We ran B2GP-PLYP-D3(BJ)//ωB97X-D3(BJ) on the gas-phase ion-pair dissociation e⁻ + SiFClI2 → SiFI2⁺ + Cl⁻ + e⁻ (remark: not checked against measurements) and found that its thermochemical threshold at 0 K is 8.46 eV.
When a C atom (in C2H3O2; bonded to 3 H and C) of reacted acetic acid (split into C2H3O2 (on Hf) and H (on O)) on bare monoclinic HfO2(-111) (coverage 0.76 per nm²) is calculated with r²SCAN ΔSCF on r²SCAN+rVV10 geometries (remark: not checked against measurements; other products may be lower), the ΔE_B(C 1s) relative to C coordinated by 3 H and one C in AcOH gas is -1.06 eV, the ΔBE_initial-state(C 1s) vs. C bonded to 3 H and C in AcOH(g) is 0.16 eV and the final-state contribution to the C 1s core-level shift relative to C bonded to 3 H and C in gas-phase AcOH is -1.22 eV.
When Ge substituting for B at the (111) coherent twin boundary in boron nitride (BN) (No. 216) (rotation twin, q = +1) is calculated with r2SCAN, the germanium Bader net charge at the nearest site to the fault plane is 2.19 e, the nearest-neighbour distance of Ge at the site closest to the fault plane is 1.759 angstrom, the Bader charge on Ge in the bulk-like region far from the fault is 2.20 e and the distance between Ge and its closest neighboring atom, far from the fault is 1.756 angstrom.
When loss of one Cl atom from adsorbed SiBrCl2 to the surface, forming SiBrCl* and Cl*, on Si-terminated MoSi2(112) in the tetragonal phase is calculated with rev-vdW-DF2 (remark: the saddle is mainly another motion than the bond's breaking), the length of the breaking Cl-Si bond in the transition state is 2.22 angstrom, the magnitude of the imaginary vibrational wavenumber at the saddle point, slab kept rigid is 6 cm⁻¹, the net atomic Bader charges summed over the adsorbate in the transition state is -0.44 e and the ΔZPE‡ (forward) is -0.02 eV.
When Ni-terminated δ-Ni2Si(100) (axes b < a < c) with adsorbed cyclo[CH(SiH3)CHCHCHCH] is calculated with optB88-vdW//rev-vdW-DF2 (remark: the same calculation in rev-vdW-DF2 missed its lab check), the adsorption energy E_ads (negative = bound) is -2.86 eV and the E_form (ref. SiH4(g), CH4(g), H2(g)) is 3.11 eV.
We ran r²SCAN (VASP) on tellurium replacing gold at the intrinsic stacking fault on the (111) plane in gold (Au) (No. 225) (remark: this method missed its lab check) and found that its Δγ per 1% of sites (dilute random solution estimate) is -6.7 mJ/m².
When the reaction CH2C(C)CH2* → CH2C(C)CH* + H* on Al-terminated RuAl(100) precovered with 1.9 tmm per nm² (1.07 nm² cell, tmm: trimethylenemethane) is calculated with rev-vdW-DF2, the length of the breaking C-H bond in the transition state is 1.59 angstrom, the magnitude of the imaginary vibrational wavenumber at the saddle point, slab kept rigid is 1021 cm⁻¹, the net atomic Bader charges summed over the adsorbate in the transition state is -2.91 e and the ΔZPE‡ (forward) is -0.19 eV.
We ran r2SCAN on the hydrogen–cadmium complex (H(i)–Cd(Ga)) in zinc-blende gallium phosphide (charge 0, C3v symmetry, local vibrational mode: the highest of 4, mainly a stretch of P-H) and found that its proportion of the vibrational mode's kinetic energy localised on the hydrogen of the defect is 0.98, its fraction of the mode's kinetic energy on a P atom 1.40 Å from the defect's H atom is 0.02 and its vibration angle of the defect's H atom from a ⟨111⟩ direction is 0 °.
When tetragonal (P42/nmc) HfO2 with uncompensated vacancies on 1.56% of the O sites (stress-free, Hf32O63 cell) is calculated with r²SCAN+rVV10 (remark: this method missed its lab check; functionals disagree widely), the tr(ε^S)/3 (static, relative) is 76.3, the lowest principal low-frequency permittivity at constant strain, electronic plus ionic is 17.0, the intermediate principal component of the static permittivity tensor (clamped) is 103.3 and the largest principal static dielectric constant at fixed strain is 108.5.
We ran LAK on r²SCAN geometries on an O atom (bonded to 2 In and 2 Zn; 3.86 Å from the defect) at an O vacancy holding one H (charge -1; as H on metal; the missing O was bonded to 3 In and 1 Zn; nearest metals Zn at 1.8 Å, In at 1.8 Å, In at 2.2 Å, Zn at 2.9 Å and In at 3.2 Å) in amorphous indium-zinc oxide (2:1 In:Zn) (remark: such values missed their lab check; a learned potential made the glass; it may ionize in a larger cell; metals trap two of the electrons, and in HSE06 such forms are almost never as stable as charge +1) and found that its nuclear quadrupole coupling constant C_Q of ¹⁷O is 2.19 MHz.
When an O vacancy near the interface of monoclinic-phase HfO2(001) on an amorphous SiO2 layer (depth 0.7 Å into m-HfO2 measured from interface 1, 2 Hf neighbours) is calculated with HISS (remark: one site in one model; the same calculation in HSE06 missed its lab check), the effective Hubbard correlation energy U of the defect at charge +1 is 0.68 eV.
We ran r2SCAN on an O atom (bonded to 3 In and 1 Ga; 3.26 Å from the defect) at interstitial H (charge +1; as a hydroxyl; nearest metals In at 2.5 Å, In at 2.7 Å, In at 2.8 Å, Zn at 2.8 Å and In at 2.9 Å) in amorphous oxide with a metal composition of In:Ga:Zn = 2:1:2 (remark: not checked against measurements; a learned potential made the glass; includes a lasting rearrangement of the glass; without the cell's charged background, about 0.2 eV higher per unit of positive charge; with the core hole its sign may differ) and found that its initial-state ΔBE(O 1s) vs. the O mean in the defect-free film is 0.11 eV and its O 1s BE shift (initial state only, same atom, defective minus pristine) is 0.04 eV.
When Dy-doped wurtzite GaN with Dy on 33.3% of cation sites (no applied stress, one quasirandom Ga32Dy16N48 supercell, single-domain homogeneous reversal by way of the h-BN-type structure) is calculated with r²SCAN+rVV10 (remark: 4f levels left out), the cell volume per cation at the saddle point is 26.13 Å^3, the c/a ratio at the saddle point is 1.366 and the computed energy band gap (at the transition state) is 1.46 eV.
When tricarbonyl(cycloheptatriene)molybdenum adsorbed on a full inhibitor layer of acetic acid (bound by AcOH + OH* → C2H3O2* + H2O; 5.4 per nm²) on amorphous Al2O3 with 7.2×10¹⁴ OH/cm² (1.11 nm² surface unit cell) is calculated with ωB97M-V//r²SCAN+rVV10 (remark: not checked against measurements; one patch of a glass that a learned potential made; the reference layer relaxed to a lower form; the slab has a lower form), the adsorption energy for molecular (undissociated) adsorption, negative if favourable is -0.80 eV.
We ran ωB97M-V/SMD//B3LYP-D4 with 12 explicit outer waters and a learned potential's vibrations on the aqueous conversion of [Cu(C7H3NO4)(H2O)2] (square pyramidal, doublet, ligand bound by 2 carboxyl O and 1 ring N) to [Cu(C7H3NO4)(H2O)3] (octahedral, doublet, ligand bound by 2 carboxyl O and 1 ring N) (balanced by liquid water; ligand, in any protonation state: dipicolinate) (remark: not checked against measurements; unsure by about 10 kJ/mol) and found that its standard Gibbs free energy change at 25 °C is 1.0 kJ/mol.
When the gas-phase dissociation AlMe(NiPr2)⁻ → Al(NiPr2) + CH3⁻ is calculated with ωB97M-V//ωB97X-D3(BJ) (remark: not checked against measurements), the 0 K dissociation energy is 2.52 eV.
We ran RPBE//r²SCAN+rVV10 on the reaction GeH4(g) + Cl* → H* + GeH3Cl(g) (exchange with a surface group; the two bonds swap partners) at a surface Sn atom next to Ge on (2×1) phase of Cl-covered Ge(001) (surface cell area 2.56 nm²) (remark: not checked against measurements) and found that its barrier height referenced to the adsorbed state is 1.50 eV, its energy of the transition state above the separated reactants is 1.84 eV, its E_a,rev (from adsorbed products) is 0.99 eV and its max(E_j − E_i) over all states i and later states j of the reaction path, including the desorbed state is 1.84 eV.
We ran transition-state theory on optB88-vdW//r²SCAN+rVV10 on the reaction [C2H3O2]* + WF6 → F* + [C2H3O2]WF5 at a full inhibitor layer of acetic acid (bound by AcOH + NH2* → C2H3O2* + NH3; 4.3 per nm²) on NH2/NH-terminated amorphous Si3N4 (4.3 NH2/nm², 4.3 NH/nm²) (surface cell area 1.16 nm², p = 10 Pa) (remark: not checked against measurements; a higher saddle may lie on the way; from a constrained structure, not a true saddle; its edge-sharing tetrahedra may be unusually reactive; one patch of a glass that a learned potential made; the by-product is still bonded; the slab has a lower form; with estimated vibrations) and found that its log10 of the net rate per site in s⁻¹ at 250 °C, for this reaction in the absence of competing ones is -8.8, its log10 of the net rate per site in s⁻¹ at 400 °C, for this reaction in the absence of competing ones is -6.9 and its log10 of the net rate per site in s⁻¹ at 550 °C, for this reaction in the absence of competing ones is -5.7.
When the initial uptake of tetrakis(dimethylamido)hafnium after the inhibitor butylphosphonic acid (100 Pa; a full layer wherever it stays) on Cu2O(100) (native Cu oxide model, 5.6 bridging OH/nm²) vs. a-HfO2 (6.7 OH/nm²) (precursor pressure at the surface 10 Pa) is calculated with transition-state theory on HSE06-D3(BJ)//r²SCAN+rVV10 (no better than guessing on published processes) (remark: r2SCAN+rVV10 missed its lab check on sticking probabilities; first steps on ideal surfaces, not a film's selectivity; one patch of a glass that a learned potential made; this approach missed its lab check on selectivity; uptake on HfO2 is rough; uptake on oxidised Cu may be too low), the decades of uptake selectivity, oxidised Cu over HfO2, at 150 °C is -64.3, the decades of uptake selectivity, oxidised Cu over HfO2, at 250 °C is -51.6 and the decades of uptake selectivity, oxidised Cu over HfO2, at 350 °C is -42.9.
We ran HSE06 on r²SCAN geometries on an In atom (neighbours O at 2.05, 2.08, 2.12, 2.25 and 2.47 Å; nearest metal Zn at 2.94 Å; 6.4 Å from the defect) at an O vacancy holding one H (charge 0; as H on metal; the missing O was bonded to 3 In and 1 Zn; nearest metals Zn at 1.9 Å, In at 2.5 Å, Zn at 2.6 Å, In at 2.6 Å and In at 2.8 Å) in amorphous oxide with a metal composition of In:Ga:Zn = 5:1:6 (remark: not checked against measurements; a learned potential made the glass; the structure isn't a minimum in HSE06; it may ionize in a larger cell; this method's Ga and In couplings were 30 to 70% too small in two measured radicals; the isotropic part lacks core polarization; this form is never the stable one in HSE06) and found that its ¹¹⁵In isotropic hyperfine coupling constant is 128 MHz, its principal hyperfine parameter A_ii of ¹¹⁵In (smallest in magnitude) is 126 MHz, its ¹¹⁵In A-tensor principal value (middle by absolute value) is 127 MHz and its ¹¹⁵In HFCC (largest-magnitude principal component) is 130 MHz.
We ran transition-state theory on r²SCAN-D4//PBE0-D3(BJ) on the gas-phase reaction BiH2(NHMe) → BiH3 + HN=CH2 (remark: not checked against measurements) and found that its log10 k∞ (s⁻¹) at 200 °C is -16.9, its log10 k∞ (s⁻¹) at 300 °C is -11.6 and its log10 k∞ (s⁻¹) at 400 °C is -7.9.
We ran r²SCAN+rVV10//rev-vdW-DF2 on CH3CH(CH3)NCHCH on Ni/Si-terminated NiSi(111) (remark: the same calculation in rev-vdW-DF2 missed its lab check) and found that its E_form (ref. CH4(g), NH3(g), H2(g)) is 3.20 eV.
When an isolated Cr⁰–Ga⁰ atom pair (lowest state identified, spin-unrestricted SCF) is calculated with scalar-relativistic Hartree-Fock (remark: unlike r2SCAN's), the number of spin-up minus spin-down electrons with the atoms 0.7 Å apart is 3, the number of spin-up minus spin-down electrons with the atoms 0.8 Å apart is 3, the number of spin-up minus spin-down electrons with the atoms 0.9 Å apart is 3, the number of spin-up minus spin-down electrons with the atoms 1.1 Å apart is 3, the number of spin-up minus spin-down electrons with the atoms 1.5 Å apart is 5 and the number of spin-up minus spin-down electrons with the atoms 1.8 Å apart is 7.
When an F atom (bonded to C; F-C 1.38 Å; one of 2 alike) of intact adsorbed hexafluorobutadiene on clean (111) surface of rhodium (θ = 1.01 nm⁻²) is calculated with r²SCAN ΔSCF on r²SCAN+rVV10 geometries (remark: its lab check passed, but had no case like this), the Fermi-referenced F 1s XPS binding energy calibrated to a single measured peak is 684.62 eV.
When one Hf atom on free-standing monolayer 1H-MoS2 with two neighbouring S vacancies in the upper face is calculated with rev-vdW-DF2 on r²SCAN+rVV10 geometries (remark: not checked against measurements; leaving the opening costs more), the barrier to cross the sheet from its most stable binding site is 3.78 eV.
We ran CCSD(T)//ωB97X-D3(BJ) on vapor-phase FeO(OH) splitting into neutral FeO and OH fragments (remark: not checked against measurements; some of this molecule's thresholds have a large triples correction; a ground state's spin is unsure) and found that its BDE at 0 K is 4.12 eV.
We ran PBEsol on platinum (Pt) (No. 225) ((111)[11-2] shear loading, all other σ_ij = 0) (remark: sensitive to the electronic smearing) and found that its Cauchy shear stress at 1.4% shear strain is 0.74 GPa, its Cauchy shear stress at 3.5% shear strain is 1.50 GPa, its Cauchy shear stress at 4.4% shear strain is 1.68 GPa, its Cauchy shear stress at 5.2% shear strain is 1.76 GPa, its Cauchy shear stress at 5.8% shear strain is 1.78 GPa and its Cauchy shear stress at 7% shear strain is 1.71 GPa.
We ran PBEsol at r²SCAN's lattice on the hydrogen–tin complex (H(i)–Sn(Ge)) in zinc-blende Si0.5Ge0.5 (ordered alloy, charge state -1, C_3v symmetry) (remark: the cell may be too small) and found that its bond length r(H–Si) at the defect centre (64-site cell, one-point Brillouin-zone sampling) is 1.627 angstrom.
We ran r2SCAN on vacancy-trapped nitrogen in copper (Cu) (No. 225) (N coordinated by 5 Cu) (remark: not checked against measurements) and found that its vacancy trapping energy of interstitial nitrogen neglecting zero-point energy (positive when trapping is favorable) is 0.36 eV and its E_bind(N_i–vacancy) incl. ZPE (attraction positive) is 0.37 eV.
We ran ωB97M-V/SMD//B3LYP-D4 with 12 explicit outer waters on [Mn(HO2)2(H2O2)(OH)(H2O)2] in aqueous solution (octahedral, quintet, ligand bound by 2 O and 1 OH, protonated at O ×3 and coordinated O; ligand, in any protonation state: peroxide) and found that its total IAO charge on the outer water molecules is 0.05 e.
We ran PBEsol on polar orthorhombic (Pca21) ZrO2 with Ga on 3.12% of the cation sites and F on 1.56% of the anion sites (no applied stress, random alloy modelled by one Zr31GaO63F SQS, single-domain, axis convention: 1 the longest axis, 3 parallel to P on the fluorite-referenced branch) (remark: not checked against measurements) and found that its piezoelectric coefficient d33 is -2.5 pm/V, its piezoelectric coefficient d31 is -3.3 pm/V, its piezoelectric coefficient d32 is -3.0 pm/V, its piezoelectric coefficient d15 is -4.5 pm/V, its piezoelectric coefficient d24 is 10.2 pm/V and its piezoelectric strain coefficient d33,f of a laterally clamped film, along c is -4.42 pm/V.
When interstitial H (charge 0; as H on metal; nearest metals Zn at 1.6 Å, Ga at 3.5 Å, Ga at 4.1 Å, Ga at 4.2 Å and In at 4.4 Å) in amorphous InGaZnO4 of low density (4.75 g/cm³) is calculated with HSE06 on r²SCAN geometries (remark: not checked against measurements; a learned potential made the glass; this form is never the stable one in HSE06), the second-moment width √M_2 of the full In, Ga and H ESR hyperfine envelope is 15.5 mT, the rms width of the whole ESR spectrum from In, Ga and H hyperfine coupling with the dominant nucleus omitted is 6.2 mT and the effective fraction of the ~170-atom cell over which the spin is delocalised (participation ratio) is 0.029.